RuCoNi2Si8 in R-3m, at 9 GPa
functional: HISS
density of states N(E) averaged over approximately EF ± 0.4 eV: 0.181 states/eV per atom